DFT (r2SCAN) run on Ni5RuPt4 intermetallic (space group P4/mmm, tetragonal) finished: interband part of Im ε(ω) at a photon energy of 0.5 eV = 141, interband part of Im ε(ω) at a photon energy of 0.75 eV = 100, interband part of Im ε(ω) at a photon energy of 1 eV = 62, interband part of Im ε(ω) at a photon energy of 1.25 eV = 46, interband part of Im ε(ω) at a photon energy of 1.5 eV = 37, interband part of Im ε(ω) at a photon energy of 2 eV = 24
DFT (r2SCAN) run on Ca4MgAu5 intermetallic (space group P4/mmm, tetragonal) finished: interband part of Im ε(ω) at a photon energy of 0.5 eV = 27, interband part of Im ε(ω) at a photon energy of 0.75 eV = 14, interband part of Im ε(ω) at a photon energy of 1 eV = 9.2, interband part of Im ε(ω) at a photon energy of 1.25 eV = 8.6, interband part of Im ε(ω) at a photon energy of 1.5 eV = 5.8, interband part of Im ε(ω) at a photon energy of 2 eV = 9.7